Computed values

- anatase TiO₂: DFT-PBE minimum optical phonon frequency ω_min at the Γ point (imaginary modes negative) 120.5 1/cm